DFT results

unsupported (110) nanosheet comprising 12 cationic layers of t-Hf0.5Zr0.5O2 (P42/nmc), indices based on a 3.6 × 3.6 × 5.2 Å unit cell, layered Hf/Zr ordering, bare surfaces
functional: r2SCAN+rVV10
remark: not checked against measurements; it may have no barrier to the lower form; only metastable
E − E_min (E_min: lowest energy found for this film): 99 meV per cation
absolute vacuum-level difference between the two surfaces: 0.01 eV

free-standing (101) slab of polar orthorhombic (Pca21) HfO2 with 10 cation layers, polar c axis, bare surfaces
functional: r2SCAN+rVV10
remark: not checked against measurements; includes the effect of the field from its faces' net charge; it may have no barrier to the lower form; only metastable
E − E_min (E_min: lowest energy found for this film): 78 meV per cation